First-principles data

HISS gives interstitial H near the interface of amorphous La2O3 on amorphous HfO2 (6.3 Å into the amorphous La2O3 from interface 2, bonded to 1 O at charge +1, bonded to 4 La at charge -1) (remark: one site in one model; shallow levels aren't counted; its depth differs with its charge) a thermodynamically stable charge state with EF at the valence band maximum of amorphous La₂O₃ of 1 e and an equilibrium defect charge in the n-type limit, EF = EC of amorphous La₂O₃ of -1 e. TASK gives oxygen vacancy near the a-La₂O₃/a-SiO₂ interface (3.3 Å into the amorphous SiO2 from interface 2, at a site bonded to 2 Si) (remark: one site in one model; shallow levels aren't counted; a nearby site is lower; a lower state of another sort isn't counted) a thermodynamically stable charge state with EF at the valence band maximum of amorphous La₂O₃ of 2 e and an equilibrium defect charge in the n-type limit, EF = EC of amorphous La₂O₃ of 0.00 e.